DFT results

r2SCAN+SOC run on Zr2Ir6B in Fm-3m finished: DOS within ~0.2 eV of E_F = 0.370 states/eV per atom
mTASK run on MgAg2TiSe4(100) surface in I-4, 14.8 Å thick layer finished: electron affinity (EA) = 4.90 eV
HSE06 run on Sc4Sb3Se in Pmm2, Te_Se defect, 1 out of 4 finished: DOS within ~0.4 eV of E_F = 0.312 states/eV per atom
PBEsol+DMFT run on Cs2LiMnH6 in P-3m1, O substituting for H, 16.7% O finished: highest long-lived on-site d-electron moment in the paramagnetic (PM) phase = 3.157 μB, maximum equal-time d-shell moment = 3.370 μB
HSE06 run on CsRb2I3Br6 in C2/m (remark: doubtful) finished: hole effective mass m_h* harmonically averaged over directions = 1.507 m0
r2SCAN-L run on MnCo2Sn in Fm-3m, Ag substituting for Mn, 12.5% Ag finished: DOS within ~0.4 eV of E_F = 0.495 states/eV per atom, spin polarisation in the vicinity of the Fermi level = 18.37 %, cell spin magnetic moment = 37.57 μB, largest atomic spin magnetic moment = 3.313 μB
HSE06 run on PtPdZn4, (100) film, around 8 Å in thickness, indices relative to the ordered structure's axes, outermost Zn exchanged for Mg finished: DOS within ~0.2 eV of E_F = 0.256 states/eV per atom
N12 run on α-ditantalum carbide in P-3m1 finished: DOS within ~0.4 eV of E_F = 0.291 states/eV per atom
AM05 run on HfCrRuAl(110) surface in F-43m, 6.6 Å thick layer finished: calculated band-gap energy = 0.00 eV
PBEsol+DMFT run on Fe3Al (triiron aluminide) in Fm-3m, Cu_Fe defect (next to 8 Fe), 1 out of 24 finished: highest long-lived on-site d-electron moment in the paramagnetic (PM) phase = 2.314 μB, maximum equal-time d-shell moment = 2.611 μB
PBEsol run on In5AsSb4(100) surface in I-4, 10.2 Å thick layer (remark: doubtful: the cells may differ in a second way, such as a distortion that only some of them made, so their differences needn't come from the stated change) finished: IP = 4.86 eV
TASK run on La3Pt2Ge4 in C2/m finished: DOS within ~0.4 eV of E_F = 0.390 states/eV per atom